ordered Sc0.5Al0.5N (R-3m), neutral N vacancy (next to 6 Sc), pure-element reservoirs, 32-atom supercell
functional: GGA-PBE
E_f: 3.94 eV

CoNi2Al3 (P-3m1), neutral Ni vacancy, pure-element reservoirs, 36-atom supercell
functional: r²SCAN
remark: doubtful: it includes the strain energy of another functional's geometry
E_f: 1.01 eV